Calculated properties

At the DLPNO-CCSD(T)/CBS//B3LYP-D4 plus ωB97M-V/SMD solvation level, H₃PO₄ attack on a SiF₃-OSiH₃ cluster representing SiO₂ with Si–O bond rupture in aqueous medium (1 further explicit water, etchant at 1 mol/L, associative path) (remark: this method missed its lab check) shows a Gibbs energy of the fourth intermediate relative to the separated reactants (adduct, 25 °C) of 59.5 kJ/mol, a Gibbs energy of the fifth transition state relative to the separated reactants (Si-O breaks, 25 °C) of 70.7 kJ/mol and a Gibbs energy of the product complex relative to the separated reactants (25 °C) of 41.9 kJ/mol.